First-principles data

cubic MgAl2O4(100) on top of tetragonal LiOH(001) | r2SCAN+rVV10 with HSE06 band edges (remark: this method missed its lab check) | valence offset (film less substrate) 0.09 eV | conduction offset (film less substrate) 1.17 eV